Within DFT-HSE06, In2GaAlP3As (Cm, #8) is found to have a ΔH_f of -0.45 eV per atom.
Within LAK, Hf2SSe2Te (P3m1, #156) (remark: doubtful: it includes the strain energy of another functional's geometry) is found to have a ΔH_f of -1.39 eV per atom.
Within DFT-PBEsol, TiPtAuZn (I-4m2, #119) is found to have a ΔH_f of -0.55 eV per atom.
Within optB88-vdW, CsCaCl3 (P4/mbm) (remark: doubtful: it includes the strain energy of another functional's geometry) is found to have a ΔH_f of -2.62 eV per atom.